1. clean Ru(0001) surface, intact adsorbed HNEt2, adsorbate coverage of 0.99 per nm²: r2SCAN on r2SCAN+rVV10 geometries work function (WF) of the surface with the adsorbed species 3.77 eV
2. unbroken Si–Si bond near the interface of SiO2 with relaxed Si0.25Ge0.75(001), 0.7 Å into the Si0.25Ge0.75 from interface 2, total charge 0, reaction: Si-Si + H2O → Si-OH + H-Si: HSE06 (remark: one path at one site in one model; the bonds that change differ from those named; the reactants have a lower arrangement; not checked against measurements) energy barrier from the initial state to the transition state 1.89 eV, energy of reaction (final minus initial state) 0.35 eV
3. HfZrO4 (HZO) (space group #7), Mg_Hf–Y_Hf pair, polar orthorhombic phase, Hf and Zr in alternate (001) planes, charge 0, spin 1/2, about C1 symmetry, nucleus: Zr with 7 O at 2.05 to 2.27 Å, 2.09 Å from the atom with the most spin: HSE06 (remark: a lower, rearranged state exists; the isotropic part is numerically unsure by about 3 MHz; the isotropic part lacks core polarization) a_iso(⁹¹Zr) 14.0 MHz
4. titanium-doped rutile GeO2 (P42/mnm), 6.25% Ge-site substitution, 2.2×10²¹ cm⁻³, periodically doped with neutral impurities, r2SCAN cell parameters from before doping, excluding SOC: TASK on r2SCAN geometries (remark: not checked against measurements) number of free charge carriers in the host bands per impurity atom 0.00
5. [Au(C3H4N2)(H2O)]⁺(aq) + C3H4N2(aq) ⇌ [Au(C3H4N2)2]⁺(aq) + H2O, ligand, in any protonation state: pyrazole: DLPNO-CCSD(T)/CBS//B3LYP-D4 plus ωB97M-V/SMD solvation with no outer waters (remark: the same calculation in ωB97M-V/SMD missed its lab check; the method's mean absolute error on like measurements is 9.5 log units) common logarithm of the equilibrium binding constant at 25 °C 9.9
6. Sn (space group I41/amd), white-tin-type structure, in shear on (010) along [100], other stresses relaxed: r2SCAN bond length d of the most stretched Sn–Sn pair at a shear strain of 14% 3.082 angstrom, bond length d of the most stretched Sn–Sn pair at a shear strain of 15.8% 3.096 angstrom, bond length d of the most stretched Sn–Sn pair at a shear strain of 16.2% 3.111 angstrom, bond length d of the most stretched Sn–Sn pair at a shear strain of 16.6% 3.257 angstrom, bond length d of the most stretched Sn–Sn pair at a shear strain of 17.5% 3.253 angstrom
7. alpha-alumina (space group #167), Ga_Al–V_O pair, ground-state configuration in each charge state: HSE06 (remark: not checked against measurements) relaxation volume ΔV_rel of the +2 charge state, Fermi energy at the valence band edge 6.4 Å³, V_rel (q = +2, EF = CBM) 22.9 Å³, ∂E^f/∂ε_biax, (001) plane, tensile ε > 0, q = +2, EF = VBM -12 meV/%, dE_f/dε for uniaxial stress ∥ [100] (ε > 0 in tension, q = +2, EF = E_VBM, min. over orientations) -13 meV/%, maximum strain derivative of the defect formation energy over orientations, uniaxial tension along [100], charge state +2, Fermi level at the VBM 2 meV/%
8. H adatom on a freestanding WSi2N4 monolayer: r2SCAN+rVV10 (remark: not checked against measurements) E^f[D^0] with H2(g) as the reservoir 1.57 eV